[AM05] Ti8C2N(001) (#12), 13.4 Å film: work function = 3.64 eV
[optPBE-vdW] TiBr2Cl (#40) (remark: doubtful): spin polarisation near the Fermi level = 21.43 %
[HSE06 hybrid DFT] GdScGe(100) (#139), 4.2 Å film: net magnetic moment = 2.67 μB per atom
[r2SCAN+D4] K5AgO2Cl2 (Cmmm): theoretical widest gap near the Fermi level = 2.332 eV, theoretical gap between filled and empty levels = 2.332 eV
[GGA-PBEsol] K6AsBi (#187): bulk modulus = 13 GPa
[DFT-LDA] Ni3S2 (R32), (0001) surface, 9.3 Å film: work function = 5.60 eV
[r2SCAN meta-GGA] Hf2ZrRhAu2Al3 (#38): density of states within about 0.4 eV of the Fermi level = 0.476 states/eV per atom
[HISS] MgCdZnSe3(11-20) (#156), 10.4 Å film: theoretical band gap = 3.09 eV
[GGA-PBEsol] Ga3Al3AsSb5 (P3m1), Cd substituting for Ga (site 2 of 3), 1 in 12 (remark: doubtful: the moment doesn't fit the electron count, so bands are partly filled on this k-mesh): theoretical gap between filled and empty levels = 0.000 eV
[DFT-LDA] Mg3Zn3S4Se2 (#8), neutral vacant zinc site (site 2 of 3), 36-atom cell, from the pure elements (remark: doubtful: it includes the strain energy of another functional's geometry): formation energy = 3.94 eV
[r2SCAN meta-GGA] Sc3TiIr4 (#123): lattice constant a = 3.109 Å, lattice constant c = 13.43 Å
[PET-MAD-S 1.6 (machine-learned potential)] Zr4Sb2AsP (#164): shear modulus (Hill average) = 57.53 GPa, Young's modulus (Hill average) = 146.6 GPa, elastic constant C11 = 156.7 GPa, elastic constant C12 = 70.77 GPa, elastic constant C13 = 90.68 GPa, elastic constant C33 = 158.5 GPa
[HSE06 hybrid DFT] MgCdS2 (#115): lattice constant a = 4.090 Å, lattice constant c = 5.746 Å
[r2SCAN meta-GGA] pyroxene-type BiGaO3(001), 9.9 Å film: electron affinity = 2.42 eV
[TPSS] Sr3PtIn3Sn2 (#189): density of states within about 0.4 eV of the Fermi level = 0.445 states/eV per atom
[r2SCAN meta-GGA] In2AlN2P (#5): volume = 16.7 Å³ per atom
[r2SCAN+SOC] W7Mo5 (Cmmm), neutral W vacancy (site 3 of 3), 24-atom cell, W-rich: formation energy = 3.44 eV
[HSE06 hybrid DFT] TaCrB4 (P6/mmm), (11-20) surface, 7.6 Å film: density of states within about 0.2 eV of the Fermi level = 0.191 states/eV per atom, spin polarisation near the Fermi level = 45.53 %
[HSE06 hybrid DFT] Cs2SrZn2S4(010) (#12), 6.1 Å film: surface energy = 0.52 J/m²
[SOGGA] ScAu4Zn2Al (R-3m), neutral Au-on-Sc antisite, 32-atom cell, from the pure elements (remark: doubtful: it includes the strain energy of another functional's geometry): formation energy = 2.13 eV
[HSE06 hybrid DFT] RbCo2Se2 (I4/mmm), (101) surface, 3.7 Å film (remark: doubtful: it includes the strain energy of another functional's geometry): surface energy = 0.25 J/m²
[DFT-LDA] IrPt2, (10-10)-cut slab, about 12 Å thick ({211} on the underlying cubic axes), with Pd for the outermost Pt: work function = 5.29 eV
[DFT-LDA] CaCu8Zn4 (#12), substitutional indium on the zinc site, 1 in 8: density of states within about 0.4 eV of the Fermi level = 0.349 states/eV per atom
[mBEEF] Hf6NO (#163) (remark: doubtful: it includes the strain energy of another functional's geometry): formation energy = -1.21 eV per atom